Simulation summary

Q: What does r2SCAN give for NaHSe (P2_1/m) (remark: doubtful)?
A: The harmonic average of the effective mass of holes over crystal directions is 0.711 m_0.

Q: What does r2SCAN give for CmCl3 (P6_3/m)?
A: The total magnetic moment per atom is 1.75 μB per atom.